{"compound": "wurtzite ZnS containing 33.3 at.% magnesium relative to total cations", "system": "0 GPa, Zn32Mg16S48 quasirandom supercell, single configuration, one polar domain", "method": "DFT (PBEsol)", "remark": "not checked against measurements", "elastic constant C11 [GPa]": 108, "elastic constant C12 [GPa]": 56, "elastic constant C13 [GPa]": 46, "elastic constant C33 [GPa]": 121, "elastic constant C44 [GPa]": 23}
{"compound": "CO on Al/Co-terminated CoAl(110) in the presence of preadsorbed oxygen (11.0 × 10¹⁴ atoms/cm²)", "system": "surface cell area 0.91 nm²", "method": "optB88-vdW//rev-vdW-DF2", "remark": "the same calculation in rev-vdW-DF2 missed its lab check on clean surfaces; the surface itself rearranges; the layer rearranges into a higher form than its reference, and a lower one may exist", "adsorption energy (negative if bound) [eV]": -1.99, "change in adsorption energy from the clean surface (positive if weaker) [eV]": 0.23}